Simulation summary

| Compound | Space group | Method | Remark | Formation enthalpy [eV/atom] |
|---|---|---|---|---|
| hexagonal Ti$_3$Al$_3$C$_5$ | #194 | vdW-DF-C09 | doubtful: it includes the strain energy of another functional's geometry | -0.55 |